Within r2SCAN+rVV10, the Ruddlesden-Popper phase Sr4Ti3O10 with 1 La-for-Sr and 1 Al-for-Ti substitutions per 2 formula units (lowest arrangement found, stress-free, space group C2, the ideal Ruddlesden-Popper cell's axes a ≤ b) (remark: not checked against measurements) is found to have a unit-cell dimension a of 3.862 Å, a b-axis lattice constant of 3.864 Å, a c lattice parameter of 28.113 Å, a formula-unit volume of 209.77 Å³ and a mean interoctahedral B–X–B bond angle of 173.2 °. Within r2SCAN meta-GGA, a Zn atom (bonded to 4 O; 2.42 Å from the defect) at interstitial H (charge -1; as a hydroxyl; nearest metals Zn at 2.4 Å, Zn at 2.5 Å, In at 2.5 Å, Zn at 2.5 Å and In at 2.9 Å) in amorphous In-Ga-Zn oxide (In:Ga:Zn = 5:1:6) (remark: not checked against measurements; a learned potential made the glass; metals trap two of the electrons, and in HSE06 such forms are almost never as stable as charge +1; includes a lasting rearrangement of the glass; without the cell's charged background, about 0.2 eV higher per unit of positive charge; with the core hole its sign may differ) is found to have an initial-state Zn 1s core-level binding energy shift relative to the Zn average in the defect-free film of 0.21 eV and a change in the atom's initial-state Zn 1s binding energy on introducing the defect of 0.07 eV. the gas-phase reaction Al(CH3CH(CH2)CH3)2(hfac) → Al(CH3CH(CH2)CH3)(hfac)(CH3) + CH3CHCH2 (hfac: hexafluoroacetylacetonate) was studied in transition-state theory on ωB97M-V//PBE0-D3(BJ) with Lindemann falloff (remark: this method missed its lab check on main-group rates), where its log10 of the first-order rate constant in s⁻¹ at 300 °C under 100 Pa of N2 equals -7.5. fluorite-type CoSi2 was studied in r2SCAN+rVV10, where its relative change in optimized cell volume vs. vdW-DF2-B86R (rev-vdW-DF2) equals -2.3 %. The point defect Cr_Ga in wurtzite GaN (P6_3mc, hexagonal) (charge +1, spin 1, about C3v symmetry, nucleus: Ga with 4 N at 1.94 to 1.99 Å, 3.2 Å from the atom with the most spin, mean of 3 alike) was studied in HSE06 hybrid DFT (remark: the isotropic part lacks core polarization), where its ⁶⁹Ga isotropic hyperfine coupling equals 21.3 MHz and its ⁶⁹Ga anisotropic hyperfine parameter b (A∥ = a + 2b) equals 1.48 MHz. Within rev-vdW-DF2, the Al(CH3)2ClI* + TiI3* ⟶ Ti(CH3)I3* + Al(CH3)ClI* step at the Al-terminated γ-TiAl (110) slab (remark: this method missed its lab check; the saddle is only one stage's, and another may be higher; the barrier may be too low, as DFT didn't follow the whole path; DFT didn't follow the whole path) is found to have a barrier height from the separately adsorbed reactants of 0.84 eV. the Sn–Xe pair (neutral atoms, isolated) (lowest-energy electronic solution found, classical scattering integral over the repulsive part of the pair potential, energy as E_CM) was studied in scalar-relativistic r2SCAN (remark: not checked against measurements), where its momentum-transfer cross section at 100 eV equals 6.06 Å², its momentum-transfer cross section at 300 eV equals 3.78 Å², its momentum-transfer cross section at 1000 eV equals 2.13 Å² and its momentum-transfer cross section at 3000 eV equals 1.14 Å². AlMe2Cl adsorbed on bare Si(100), with buckled dimers (p(2×2)) (coverage 0.85 × 10¹⁴ cm⁻², molecular state) was studied in ωB97M-V//r2SCAN+rVV10 (remark: the same calculation in r2SCAN+rVV10 missed its lab check; partly dissociated, with a bond stretched by over 18%; at best metastable, as a reacted form is lower in r2SCAN+rVV10), where its E(adsorbate/surface) − E(surface) − ½E([AlMe2Cl]2) equals -1.38 eV. Within transition-state theory on optB88-vdW//r2SCAN+rVV10, bis(cyclopentadienyl)ruthenium adsorbed on a full inhibitor layer of pyridine (bound by pyridine → C5H4N* + ½ H2; 4.5 per nm²), less one molecule per cell, on clean TiN(100) (1.78 nm² supercell, gas pressure 10 Pa) (remark: not checked against measurements; with estimated vibrations) is found to have a lg θ_eq for molecular adsorption at 250 °C, with no reactions considered of -6.3. Within harmonic transition-state theory on r2SCAN+rVV10//rev-vdW-DF2, the reaction CuCl* + H* → Cu* + HCl* on Al-terminated θ-CuAl2(001) (remark: the same calculation in rev-vdW-DF2 missed its lab check on barriers; the surface itself rearranges) is found to have a log10 of the reverse rate constant in s⁻¹ at 300 °C, per site at unit coverages of 10.6. Ge-doped layered hexagonal AlN with charge-compensating cation vacancies (Ge on 12.5%, vacancies on 4.17% of cation sites), layers held flat (zero pressure, one Al40Ge6N48 SQS) was studied in DFT-LDA (remark: not checked against measurements), where its a-axis length equals 3.275 Å and its c-axis lattice constant equals 4.152 Å. gaseous MoCpMe(CO) (name: carbonyl(cyclopentadienyl)(methyl)molybdenum) was studied in ωB97M-V//ωB97X-D3(BJ) (remark: a ground state's spin is unsure), where its energy change of the cation on relaxation from the neutral geometry equals -0.85 eV and its ΔE_relax (anion, neutral geometry → anion geometry) equals -0.20 eV. Within PBE0-D3(BJ), the gas-phase reaction SnMe3(hmds) → SnMe3 + hmds (hmds: bis(trimethylsilyl)amido) is found to have a Sn-N internuclear distance to the outgoing ligand in the undissociated reactant of 2.069 Å, a total Wiberg-Mayer bond order to the dissociating ligand of 0.75, a relaxed bond force constant k_relaxed for the bond that dissociates of 237 N/m, a Bader charge of the leaving ligand in the reactant of -0.59 e and an unrelaxed electronic dissociation energy of 364 kJ/mol. As on Ga's site in zinc-blende GaAs (F-43m) (net spin 0 μB at charge +2 and 1 μB at charge +1) was studied in HISS + one-dimensional multiphonon theory with HSE06 coupling (remark: other routes probably dominate; depends on where the coupling is taken; such values missed their lab check badly, and real capture can be far faster), where its σ_p (direct multiphonon, 300 K, q = +1) equals 1.3e-22 cm². Within B2GP-PLYP-D3(BJ)//ωB97X-D3(BJ), the IrO(OH) + OH dissociation channel of the isolated IrO(OH)2 molecule (remark: not checked against measurements) is found to have a bond dissociation energy at 0 K of 2.83 eV. Within HSE06 hybrid DFT, the (N_O–H_i) defect complex in tetragonal GeO2 (charge +1, spin 1/2, about Cs symmetry, nucleus: Ge with 5 O at 1.82 to 2.05 Å and 1 N at 1.90 Å, 1.9 Å from the atom with the most spin, mean of 2 alike) is found to have a nuclear quadrupole coupling constant C_Q of ⁷³Ge of 40.5 MHz, an EFG asymmetry parameter η of 0.22, a Voronoi atomic spin population ρ of -0.007 electrons, a N_s↑ − N_s↓ in the atom's PAW sphere of -0.007 electrons, a spin-up minus spin-down p occupation in the atom's PAW sphere of -0.010 electrons and a d contribution to the site's PAW-sphere spin magnetisation of 0.002 electrons. Within rev-vdW-DF2, the dissociation of adsorbed MoF3 into adsorbed MoF2 and F on Mo(321) is found to have a Mo-F separation at the saddle point for the dissociating bond of 2.86 Å, an imaginary frequency of the transition state (magnitude, rigid slab) of 86 cm^-1, a Bader charge on the adsorbate in the transition state (net) of -1.35 e and a ZPE(TS) − ZPE(reactant state) of -0.02 eV. Within ωB97M-V//r2SCAN+rVV10, the reaction [C2F3O2]* + HfCp(NMe2)3 → NMe2* + [C2F3O2]Hf(C5H5)(NMe2)2 (HfCp(NMe2)3 = (cyclopentadienyl)tris(dimethylamido)hafnium) at a full inhibitor layer of CF3COOH (bound by CF3COOH + NH2* → C2O2F3* + NH3; 3.4 per nm²) on non-crystalline Si3N4 with 4.3 surface NH2 and 4.3 surface NH per square nanometer (1.16 nm² periodic slab model) (remark: not checked against measurements; a higher saddle may lie on the way; its edge-sharing tetrahedra may be unusually reactive; one patch of a glass that a learned potential made; the slab has a lower form) is found to have a transition-state energy relative to the separated reactants of 2.02 eV and an activation energy E_a referenced to the adsorbed state of 2.92 eV. the Ni–Mo pair (neutral atoms, isolated) (lowest-energy electronic solution found, classical scattering integral over the repulsive part of the pair potential, energy as E_CM) was studied in scalar-relativistic ωB97M-V (remark: not checked against measurements), where its momentum-transfer cross section at 100 eV equals 3.70 Å², its momentum-transfer cross section at 300 eV equals 2.38 Å², its momentum-transfer cross section at 1000 eV equals 1.37 Å² and its momentum-transfer cross section at 3000 eV equals 0.737 Å². a peroxide O-O bond arising from self-trapping of holes (net charge +2) in InGaZnO4 glass cooled at 3 K ps⁻¹ (within a few Å of an O site at E_V, initially d(O–Ga) = 1.82 Å and d(O–Zn) = 1.89, 1.90 Å, E_F = E_C, vs. pristine film) was studied in r2SCAN meta-GGA (remark: a learned potential made the glass; not checked against measurements, and a related check on crystals missed; one site in one model), where its E_form, charge state +2 equals 3.09 eV. Within r2SCAN+rVV10, polar orthorhombic (Pca21) Hf0.5Zr0.5O2 with Co on 3.12% of the cation sites and compensating vacancies on 1.56% of the O sites (stress-free, one quasi-random Zr16Hf15CoO63 cell, uniform polarization reversal with oxygen crossing the cation planes, through Pbcm) (remark: this method missed its lab check; real films switch at far lower fields) is found to have an E_c (intrinsic, max. path slope, forward) of 15.3 MV/cm and an ideal coercive field from the steepest point of the switching energy profile, backward of 15.4 MV/cm. Interstitial C in alpha-Al2O3 (R-3c) (net spin 1 μB at charge +3 and 0 μB at charge +2) was studied in r2SCAN meta-GGA (remark: the same atoms are lower as another defect; this method missed its lab check), where its trap level E_t − E_v (3+/2+) equals 1.62 eV and its trap depth E_c − E_t (3+/2+) equals 5.53 eV. Within DD-PBE0 on HSE06 geometries, Ni on Hf's site in monoclinic HfO2 (P21/c) (charge +2, spin 1, about C1 symmetry, nucleus: O with 3 Hf at 2.02 to 2.18 Å, 2.76 Å from the atom with the most spin) (remark: a lower, rearranged state exists) is found to have an isotropic ¹⁷O HFCC of -4.79 MHz, a ¹⁷O dipolar hyperfine coupling T (A∥ = a_iso + 2T) of -4.31 MHz and a Voronoi atomic spin population ρ of 0.051 electrons. Within ωB97X-D3(BJ), gaseous TaF4(NH2)⁻ (doublet, anion of: amidotetrafluorotantalum) is found to have a highest fluorine atomic spin population (Hirshfeld) of 0.06 and a Hirshfeld-integrated spin density on the amide (NH2) ligand of 0.06.